Simulation summary

[G₀W₀@r²SCAN] cubic dimagnesium silicide, start: r²SCAN: least direct gap by G0W0 from r2SCAN = 2.71 eV, excess of the least direct gap over the band gap by G0W0 from r2SCAN = 1.93 eV; vs measured: smallest direct gap 2.1 eV (fluorite, Γ15 to Γ1 transition, from optical spectra)
[r²SCAN+rVV10] orthorhombic La3N2Cl3 [No. 63]: magnetic moment = 0.00 μB per atom
[derived from HSE06, and from the study of doping limits (r²SCAN, against HSE06's band edges)] CaCu2O4 [I41/a]: span between the two doping limits = 3.28 eV
[r²SCAN+rVV10] orthorhombic NbTe3 [No. 63]: density = 7.34 g/cm³, energy above competing phases = 18 meV/atom, cohesive energy = 3.96 eV/atom, states at Fermi level = 0.41 per eV per atom
[GGA-PBEsol] tetragonal PdTa [No. 129], (001) surface plane: surface energy = 2.07 J/m²
[r²SCAN+rVV10] Bi2InTe4 [R-3m]: elongation of the equilibrium shape = 1, flatness of the equilibrium shape = 2.15, share of the equilibrium shape on its main form of face = 45 %, mean surface energy of the equilibrium shape = 0.28 J/m², formation energy of a 5 nm particle = -0.197 eV per atom, sphericity of the equilibrium shape = 0.83
[r²SCAN+rVV10] triclinic SnK2Se3 [No. 2], (110) surface plane (remark: about 0.4 eV more on a face of like energy): semilocal electron affinity = 2.74 eV, semilocal ionisation energy = 4.89 eV
[BEEF-vdW] MgAg5Hg2 [Pbam]: density = 10.04 g/cm³, energy above competing phases = 96 meV/atom, states at Fermi level = 0.30 per eV per atom
[r²SCAN+rVV10] orthorhombic Sc2Ge [No. 62]: shear modulus = 46 GPa, Young's modulus = 114 GPa
[r²SCAN] tetragonal In3CuP2Te2 [No. 115]: formation energy = -0.36 eV per atom
[r²SCAN+rVV10] tetragonal NbRhO4 [No. 109]: formation energy = -2.13 eV per atom
[DD-RSH-CAM] α-germanium(II) sulfide: calculated band gap by DD-RSH-CAM = 1.65 eV; vs measured: band gap 1.8 eV (300 K)
[r²SCAN] orthorhombic Zr3C2 [No. 70]: magnetic moment = 0.00 μB per atom
[r²SCAN] tuite (tricalcium orthophosphate), (0001) surface plane, atoms: as cut: semilocal ionisation energy = 3.58 eV, semilocal electron affinity = -2.72 eV
[r²SCAN] hexagonal PtSrSb [No. 187], neutral Sb monovacancy: change of the net moment by a vacancy = 0.00 μB
[HSE06+D3] rhombohedral ordered Hg0.5Cd0.5Te [No. 160]: calculated least direct gap = 0.69 eV, calculated band gap with spin-orbit coupling = 0.39 eV, density = 7.05 g/cm³, energy above competing phases = 4 meV/atom